tetragonal ZnP₂ (001)/α-SrBr₂ (001) by r²SCAN+rVV10 → work of separation 0.52 J/m², shortest distance across 2.58 Å, interface dipole 0.36 eV
orthorhombic TiSi (210)/rhombohedral Sb₂TeSe₂ (0001) by r²SCAN+rVV10 (remark: this method failed a lab check: work of separation) → work of separation 0.63 J/m²